crystal & space group & method & result \\
\hline
PdCoSc$_{4}$ & C2/c & DFT (r2SCAN) & magnetization M 0.0 Bohr magnetons per atom \\
NbTa$_{5}$C$_{4}$ & C2/m & DFT (r2SCAN) & tantalum 5d occupation number per atom 3.8; centroid of the occupied Ta 5d PDOS (E$_{F}$ = 0) -3.36 eV; niobium 4d occupation number per atom 3.9; carbon 2p occupation number per atom 3.3; centroid of the occupied C 2p PDOS (E$_{F}$ = 0) -4.90 eV \\
Hf2Mn3Ni & R-3m & DFT (r2SCAN) & small-sphere absorption in water over the 400–700 nm range 14 μm²/μm³; small-sphere absorption in water over the 700–1350 nm range 4.4 μm²/μm³ \\
Al$_{6}$Rh$_{5}$Mg & Immm & DFT (r2SCAN) & average QTAIM atomic volume of Mg 5.1 Å³; average QTAIM atomic volume of Rh 24.3 Å³; average QTAIM atomic volume of Al 6.3 Å³ \\